| Compound | System | Functional | Remark | Result |
|---|---|---|---|---|
| non-crystalline In–Ga–Zn oxide with [In]:[Ga]:[Zn] = 2:1:1 | O atom (bonded to 1 In and 3 Zn; 3.26 Å from the defect) at interstitial H (charge -1; as a hydroxyl; nearest metals Ga at 2.2 Å, Zn at 2.3 Å, In at 2.4 Å, In at 3.0 Å and In at 3.0 Å) | LAK on r2SCAN geometries | such values missed their lab check; a learned potential made the glass; it may ionize in a larger cell; metals trap two of the electrons, and in HSE06 such forms are almost never as stable as charge +1 | ¹⁷O quadrupolar coupling constant C_Q 1.51 MHz |
| non-crystalline In-Ga oxide of metal composition In:Ga = 2:1 | O atom (bonded to 2 In and 1 Ga; 3.56 Å from the defect) at an O vacancy holding one H (charge +1; as H on metal; the missing O was bonded to 3 In and 1 Ga; nearest metals In at 2.2 Å, In at 2.2 Å, In at 2.2 Å, Ga at 2.3 Å and Ga at 4.0 Å) | HSE06 on r2SCAN geometries | such values missed their lab check; a learned potential made the glass | ¹⁷O quadrupolar coupling constant C_Q 5.14 MHz |
| amorphous In-Zn oxide (In:Zn = 1:3) | O atom (bonded to 3 In; 3.46 Å from the defect) at an O vacancy (charge 0; the missing O was bonded to 3 In and 1 Zn; nearest metals In at 1.8 Å, In at 2.0 Å, Zn at 2.5 Å, In at 2.7 Å and In at 3.5 Å) | DFT (r2SCAN) | such values missed their lab check; a learned potential made the glass; it may ionize in a larger cell | ¹⁷O quadrupolar coupling constant C_Q 4.65 MHz; asymmetry parameter of the nuclear quadrupole interaction 0.21 |
| non-crystalline In–Ga–Zn oxide with [In]:[Ga]:[Zn] = 3:1:1 | O atom (bonded to 3 In and 1 Ga; 2.88 Å from the defect) at an O vacancy holding one H (charge -1; as H on metal; the missing O was bonded to 2 In and 2 Zn; nearest metals Zn at 1.9 Å, In at 2.2 Å, In at 2.3 Å, Zn at 2.3 Å and Zn at 3.0 Å) | DFT (r2SCAN) | such values missed their lab check; a learned potential made the glass; it may ionize in a larger cell; metals trap two of the electrons, and in HSE06 such forms are almost never as stable as charge +1 | ¹⁷O quadrupolar coupling constant C_Q -1.55 MHz; asymmetry parameter of the nuclear quadrupole interaction 0.46 |
| amorphous In-Ga-Zn oxide (In:Ga:Zn = 1:4:1) | O atom (bonded to 3 Ga; 2.78 Å from the defect) at interstitial H (charge +1; as a hydroxyl; nearest metals Ga at 2.3 Å, Ga at 2.4 Å, Ga at 2.7 Å, Ga at 3.0 Å and Ga at 3.0 Å) | DFT (r2SCAN) | such values missed their lab check; a learned potential made the glass | ¹⁷O quadrupolar coupling constant C_Q 4.28 MHz; asymmetry parameter of the nuclear quadrupole interaction 0.47 |
| non-crystalline In–Ga–Zn oxide with [In]:[Ga]:[Zn] = 3:2:1 | O atom (bonded to 3 In; 3.77 Å from the defect) at an O vacancy holding two H (charge 0; as two H on metals; the missing O was bonded to 3 In and 1 Ga; nearest metals In at 2.1 Å, Ga at 2.2 Å, In at 2.4 Å, In at 2.4 Å and Ga at 3.7 Å) | LAK on r2SCAN geometries | such values missed their lab check; a learned potential made the glass | ¹⁷O quadrupolar coupling constant C_Q 2.30 MHz |
| non-crystalline In-Zn oxide of metal composition In:Zn = 1:5 | O atom (bonded to 4 Zn at 1.91 to 2.24 Å), non-defective cell, melt-quench realization 4 | r2SCAN with semicore states | such values missed their lab check; a learned potential made the glass | ¹⁷O quadrupolar coupling constant C_Q 3.74 MHz |
| a-Ga<sub>2</sub>O<sub>3</sub> | O atom (bonded to 3 Ga; to 2 Ga without the defect; 2.47 Å from the defect) at interstitial H (charge -1; as H on metal; nearest metals Ga at 1.7 Å, Ga at 1.8 Å, Ga at 2.6 Å, Ga at 2.9 Å and Ga at 3.2 Å) | HSE06 on r2SCAN geometries | such values missed their lab check; a learned potential made the glass; usually not the lowest form at this charge; the sign means little, as η is near 1 | ¹⁷O quadrupolar coupling constant C_Q -5.04 MHz |
| non-crystalline In–Ga–Zn oxide with [In]:[Ga]:[Zn] = 10:1:1 | O atom (bonded to 3 In and 1 Zn at 2.01 to 2.20 Å), non-defective cell, melt-quench realization 6 | r2SCAN with semicore states | such values missed their lab check; a learned potential made the glass | ¹⁷O quadrupolar coupling constant C_Q 4.90 MHz |
| amorphous Ga-Zn oxide (Ga:Zn = 5:1) | O atom (bonded to 2 Ga and 2 Zn; 2.85 Å from the defect) at an O vacancy holding one H (charge -1; as H on metal; the missing O was bonded to 3 Ga; nearest metals Ga at 1.6 Å, Ga at 2.1 Å, Ga at 2.2 Å, Zn at 3.2 Å and Ga at 3.6 Å) | LAK on r2SCAN geometries | such values missed their lab check; a learned potential made the glass; metals trap two of the electrons | ¹⁷O quadrupolar coupling constant C_Q 2.73 MHz |
| non-crystalline Ga-Zn oxide of metal composition Ga:Zn = 1:5 | O atom (bonded to 1 Ga and 3 Zn; 3.87 Å from the defect) at an O vacancy holding one H (charge +1; as H on metal; the missing O was bonded to 4 Zn; nearest metals Zn at 1.9 Å, Zn at 2.0 Å, Zn at 2.0 Å, Zn at 2.4 Å and Zn at 3.1 Å) | DFT (r2SCAN) | such values missed their lab check; a learned potential made the glass | ¹⁷O quadrupolar coupling constant C_Q -2.80 MHz; asymmetry parameter of the nuclear quadrupole interaction 0.45 |
| non-crystalline In–Ga–Zn oxide with [In]:[Ga]:[Zn] = 5:1:3 | O atom (bonded to 3 In and 1 Zn; 3.57 Å from the defect) at interstitial H (charge -1; as H on metal; nearest metals In at 1.8 Å, In at 1.9 Å, Zn at 2.8 Å, Ga at 2.9 Å and Zn at 3.2 Å) | LAK on r2SCAN geometries | such values missed their lab check; a learned potential made the glass; usually not the lowest form at this charge | ¹⁷O quadrupolar coupling constant C_Q 1.26 MHz |